Simulation summary

[DFT-PBEsol] tetragonal CaCl2Cs2I2 in I4/mmm, no. 139: ε(0) = 7
[DFT-PBEsol] CsMg4P2As in P4/mmm (remark: doubtful): ε(0) = 14